Simulation summary

Within r²SCAN, Y2Zn2In3 in Cmcm is found to have a Vzz(Zn) of -2.70 ×10²¹ V/m², an asymmetry parameter of the electric field gradient at Zn of 0.50, a magnitude of CQ(Zn) of 7.97 MHz and a frequency of the uppermost Zn NQR line of 2.29 MHz.